{"formula": "monoclinic HfO2", "case": "interstitial Ti atom (Ti(i)), charge -1, spin 1/2, about C1 symmetry, nucleus: Hf with 7 O at 2.03 to 2.25 Å, 5.15 Å from the atom with the most spin", "xc": "DD-PBE0 on HSE06 geometries", "remark": "hardly checked against measurements for such a metal; the orbital term is left out, and may be large; the isotropic part lacks core polarization", "¹⁷⁷Hf isotropic hyperfine parameter a_iso [MHz]": 14.9, "axial hyperfine constant b of hafnium-177 with A∥ = a + 2b [MHz]": 0.44}
{"formula": "HfSiO4", "sg": "I41/amd", "case": "interstitial H, charge 0, spin 1/2, about C2 symmetry, nucleus: Hf with 8 O at 2.11 to 2.26 Å, 4.14 Å from the atom with the most spin, mean of 2 alike", "xc": "DD-PBE0 on HSE06 geometries", "remark": "this charge is never the stable one; the isotropic part lacks core polarization", "¹⁷⁷Hf isotropic hyperfine parameter a_iso [MHz]": 12.5, "axial hyperfine constant b of hafnium-177 with A∥ = a + 2b [MHz]": 1.03}
{"formula": "HfZrO4", "sg": "Pc", "case": "N on O's site next to a vacancy of O, polar orthorhombic phase, Hf and Zr in alternate (001) planes, charge 0, spin 1/2, on the O site with 1 Hf and 2 Zr at a mean 2.11 Å and the O site with 2 Hf and 2 Zr at a mean 2.19 Å, about C1 symmetry, nucleus: Hf with 5 O at 2.08 to 2.19 Å and 1 N at 2.13 Å, 3.93 Å from the atom with the most spin", "xc": "r²SCAN on HSE06 geometries", "remark": "the isotropic part lacks core polarization", "¹⁷⁷Hf isotropic hyperfine parameter a_iso [MHz]": 59.8, "axial hyperfine constant b of hafnium-177 with A∥ = a + 2b [MHz]": 6.43}